free-standing ZrO2 slab (parent phase: polar orthorhombic Pca21, orientation: (010), cation layers: 6), polar axis c, 2×1 cell, bare, doped with 1 Al for Zr and 1 interstitial H per 54 Å² cell, dopants in the middle layers | PBEsol on r2SCAN+rVV10 geometries (remark: not checked against measurements) | E_sol (from α-Al2O3 and H2O, releasing m-ZrO2) 0.291 eV per Al | absolute value of the change in the vacuum potential jump on dopant incorporation 0.11 eV
anatase TiO2 (101) (bulk I41/amd, free-standing slab, 6 cation layers), 2×1, no adsorbates, 2 Al_Ti + 1 V_O / 39 Å², dopants in the outermost cation layer | r2SCAN on r2SCAN+rVV10 geometries (remark: not checked against measurements) | solution energy (taking up corundum and giving off rutile TiO2) 0.756 eV per Al | change in E_vac(dopant side) − E_vac(far side) due to doping -0.51 eV
a free-standing (111) film of 6 cation layers cut from monoclinic (P21/c) HfO2, bare, doped with 1 Al for Hf and 1 interstitial H per 49 Å² cell, dopants in the outermost cation layer | one-shot HSE06 on r2SCAN+rVV10 orbitals and geometries (remark: not checked against measurements) | E_sol (from α-Al2O3 and H2O, releasing m-HfO2) 0.023 eV per Al